- trigonal AgAsSe [P$\bar{3}$m1]: hybrid DFT (HSE06) computed band gap 0.00 eV
- orthorhombic lead magnesium selenide PbMg$_4$Se$_5$ [Imm2]: HLE17 computed band gap 2.38 eV
- orthorhombic Sb$_2$ZrO$_5$ [Cmc2$_1$]: WC computed band gap 2.11 eV
- orthorhombic intermetallic V$_3$Cr$_2$W$_7$ [Immm], (100) in-plane biaxial strain of +2.4%: HSE12s computed band gap 0.00 eV
- orthorhombic Ga$_5$BP$_6$ [Pmm2], at the lattice parameters of Ga$_5$BAs$_6$: HISS+SOC computed band gap 2.17 eV
- SrNiAgZn [R3m]: DFT (r2SCAN) computed band gap 0.00 eV
- tetragonal molybdenum chromium nitride MoCrN [P4/nmm]: hybrid DFT (HSE06) computed band gap 0.00 eV
- rhombohedral intermetallic Mg$_2$Co$_3$Ga [R$\bar{3}$m], (0001) in-plane biaxial strain of -2%: hybrid DFT (HSE06) computed band gap 0.00 eV
- Cu4Mg2SiGeS8 [Pm]: DFT (PBEsol) computed band gap 1.12 eV
- BaPbC4N4S4 [C2]: hybrid DFT (HSE06) computed band gap 3.88 eV
- Al2GaInP4 [Cm], -3% biaxial strain in the (001) plane: MS1 computed band gap 1.64 eV
- tetragonal yttrium scandium indium nitride YScIn$_2$N$_4$ [P4mm], (001) in-plane biaxial strain of -2%: hybrid DFT (HSE06) computed band gap 1.64 eV
- tetragonal silver copper indium sulfide AgCuIn$_2$S$_4$ [I$\bar{4}$], external pressure of 4 GPa: MS2 computed band gap 0.47 eV
- orthorhombic intermetallic Y$_2$AuCu [Amm2]: HSEsol+SOC computed band gap 0.00 eV
- tetragonal Cu$_2$GaBTe$_4$ [I$\bar{4}$], uniaxially strained by +1% along [100]: B3PW91 computed band gap 1.95 eV
- trigonal tin silicide SnSi$_7$ [P3m1], uniaxially strained by -2.4% along [1$\bar{1}$00]: WC computed band gap 0.00 eV